Calculated properties

| Compound | Symmetry | Case | Theory | Surface energy σ [J/m^2] |
|---|---|---|---|---|
| In₅P₃S₃ | Pmm2 | (1 0 0) face | r2SCAN+rVV10 | 0.71 |
| CrTiN2 | R-3m | (10-14) surface | r2SCAN | 1.50 |
| K-Ba-Hg compound KBaHg₆ | P-6m2 | (0001) face | r2SCAN | 0.36 |
| Ti₂GaGe₃ (titanium gallium germanide) | C222 | (2 0 1) face | r2SCAN | 1.48 |